First-principles data

* free-standing rutile (P42/mnm) SnO2(101) slab with 6 cation layers, bare: r2SCAN on r2SCAN+rVV10 geometries (remark: not checked against measurements) E_surf (mean of both faces) 1.72 J/m^2, E − E_bulk(rutile, P42/mnm) 487.3 meV per cation, vacuum-level difference ΔE_vac between the two sides (absolute value) 0.00 eV
* free-standing (-101) slab of monoclinic (P21/c) ZrO2 with 8 cation layers, with 1 H2O taken up on each face per 35 Å² cell: one-shot HSE06 on r2SCAN+rVV10 orbitals and geometries (remark: the same calculation in r2SCAN+rVV10 missed its lab check) E_surf (mean of both faces, relative to the crystal and free H2O at 0 K) 0.59 J/m^2, E_ads per H2O on the clean slab (negative if exothermic) -1.710 eV
* vacuum-separated HfO2 (100) slab containing 6 cation planes and constructed from the antipolar orthorhombic structure (space group Pbca), indexed on a 10.0 × 5.2 × 5.0 Å cell, with 4 H2O taken up on each face per 26 Å² cell: one-shot HSE06 on r2SCAN+rVV10 orbitals and geometries (remark: the same calculation in r2SCAN+rVV10 missed its lab check) E_surf (mean of both faces, relative to the crystal and free H2O at 0 K) -0.63 J/m^2, E_ads per H2O on the clean slab (negative if exothermic) -1.061 eV
* free-standing (001) slab of monoclinic (P21/c) Hf0.5Zr0.5O2 with 7 cation layers, Hf and Zr in alternate planes, bare: PBEsol on r2SCAN+rVV10 geometries (remark: not checked against measurements) E_surf (mean of both faces) 1.62 J/m^2, ΔE vs. bulk monoclinic (P21/c) 385.3 meV per cation, E_rel of the parent crystal (reference: bulk monoclinic P21/c) 0.1 meV per cation, vacuum-level difference ΔE_vac between the two sides (absolute value) 0.10 eV
* free-standing α-Al2O3(11-20) slab (corundum, R-3c) with 6 cation layers, indexed on a 4.8 × 4.8 × 13.0 Å cell, in-plane lattice relaxed, with areas as cut, bare: one-shot HSE06 on r2SCAN+rVV10 orbitals and geometries (remark: not checked against measurements) E_surf (mean of both faces) 2.10 J/m^2, energy relative to the bulk α (corundum, R-3c) phase 389.0 meV per cation
* cubic Mo in Im-3m, (750) surface, unreconstructed, vicinal to (110): RPBE on rescaled PBEsol geometries (remark: not checked against measurements) E_surf 2.83 J/m^2; vs expt.: Mo (Im-3m): mean surface energy 1.96 J/m² (solid-vapor, at the melting point)
* a free-standing (10-10) film of 6 cation layers cut from wurtzite (P63mc) ZnO, 2×1 cell, with 3 HF taken up on each face per 34 Å² cell: one-shot HSE06 on r2SCAN+rVV10 orbitals and geometries (remark: not checked against measurements) E_surf (mean of both faces, relative to the crystal and free HF at 0 K) -0.71 J/m^2, E_rel (refs. bulk P63mc WZ and free HF, 0 K) -123.5 meV per cation, E_ads per HF on the clean slab (negative if exothermic) -1.199 eV
* Pbcn GeO2 (110) slab model (α-PbO2 prototype, 5 cation layers, no substrate), indexed on a 4.3 × 5.3 × 4.8 Å cell, bare: PBEsol on r2SCAN+rVV10 geometries (remark: not checked against measurements) E_surf (mean of both faces) 1.30 J/m^2, E − E_bulk(rutile, P42/mnm) 362.7 meV per cation, energy of the parent bulk crystal relative to bulk rutile (P42/mnm) 98.0 meV per cation, vacuum-level difference ΔE_vac between the two sides (absolute value) 0.01 eV
* orthorhombic HfSi in Pnma, (101) surface, outer planes as cut: Si/HfSi/Hf/Hf at depths of 0.0/0.4/1.5/1.9 Å, axes: 6.9 × 3.8 × 5.2 Å: rev-vdW-DF2 (remark: not checked against measurements) E_surf 2.39 J/m^2
* hexagonal Ru in P63/mmc, (6-1-50) surface, unreconstructed, terrace ending in a close pair of planes, vicinal to (10-10), second lowest-energy edge termination in PBEsol, whose least coordinated atom is Ru with 5 neighbours: LDA on rescaled PBEsol geometries (remark: not checked against measurements) E_surf 3.83 J/m^2
* a free-standing (100) film of 3 cation layers cut from body-centred tetragonal (P42/mnm) GaN, indexed on a 5.5 × 5.5 × 3.2 Å cell, bare: HSE06 on r2SCAN+rVV10 geometries (remark: not checked against measurements) E_surf (mean of both faces) 1.17 J/m^2, energy above the bulk wurtzite phase (P63mc) 528.3 meV per cation, energy of the crystal that it was cut from relative to the bulk wurtzite (P63mc) phase 103.4 meV per cation, vacuum-level difference ΔE_vac between the two sides (absolute value) 0.00 eV
* unsupported slab model of β-Ga2O3(001) built from 6 cation layers of the C2/m crystal, indexed on a 12.2 × 3.0 × 5.8 Å cell, 2×1 cell, with 4 HF taken up on each face per 37 Å² cell: LDA on r2SCAN+rVV10 geometries (remark: not checked against measurements) E_surf (mean of both faces, relative to the crystal and free HF at 0 K) -1.24 J/m^2, energy relative to the bulk β (C2/m) phase and free HF at 0 K -239.4 meV per cation, E_ads per HF on the clean slab (negative if exothermic) -1.705 eV